First-principles data

When IrAgSi$_2$ in Pmn2$_1$ is calculated with PBEsol, the lattice constant a is 3.568 Å, the lattice constant b is 5.584 Å, the lattice constant c is 6.068 Å, the density is 9.786 g/cm³, the mean distance to the nearest neighbour is 2.408 Å and the shortest distance between two atoms is 2.403 Å.